Simulation summary

compound & symmetry & case & theory & mean radial shift ⟨Δr⟩ of the defect's first neighbours (negative if inward) [Å] & largest displacement of a host atom [Å] \\
\hline
Hf4TiS10 & P-3m1 & neutral S vacancy (site 3 of 5), 45-atom cell & r²SCAN+D3(BJ) & 0.306 & 0.324 \\
Ru5Ir & P-62m & neutral Ru-on-Ir antisite, 36-atom cell & r²SCAN & -0.011 & 0.011 \\
Hf6MnSn2 & P-62m & neutral Sn vacancy, 27-atom cell & r²SCAN & -0.061 & 0.124 \\
VPd$_{9}$Zn$_{2}$ intermetallic & P4/mmm & neutral vanadium antisite on the Zn site, 48-atom cell & r²SCAN & -0.033 & 0.045 \\